{"formula": "bare NiSi (010) substrate (Pnma axes, b < a, c)", "case": "surface Si atom (bonded to 4 Ni and Si, and to Si of the adsorbate; 0.2 Å above the adsorbate-free surface's top heavy atom) beside intact adsorbed SiH2I2, coverage 0.89 per nm²", "xc": "PBEsol ΔSCF on r2SCAN+rVV10 geometries", "remark": "its lab check passed, but had no case like this; the thin slab distorts; the surface is metastable, as it has a lower form; partly dissociated, with a bond stretched by over 18%; at best metastable, as a reacted form is lower", "core-level Si 2p3/2 binding energy (from the Fermi level, calibrated to one measured line) [eV]": 99.47, "core-level Si 2p3/2 binding-energy shift (relative to the substrate's own line) [eV]": -0.29}
{"formula": "β-Si3N4(0001) with 6.0 NH2 and 6.0 NH per nm²", "case": "Si atom (in H7HfIN3Si; bonded to 2 H, N and I) of the adsorbed product of the step Hf-N-H* + SiH2I2 → Hf-N-SiH2I* + HI (earlier: HfCl4 binds at N-H and loses Cl as HCl, then NH3 replaces the grafted group's Cl with NH2, releasing HCl (three times)), coverage 0.67 per nm²", "xc": "HSE06 ΔSCF on r2SCAN+rVV10 geometries", "remark": "its lab check passed, but had no case like this; the product may have lower forms", "core-level Si 2p3/2 binding energy (from the vacuum level of the adsorbate-free surface, calibrated to one measured line) [eV]": 105.06, "core-level Si 2p3/2 binding-energy shift (relative to the substrate's own line) [eV]": 0.38}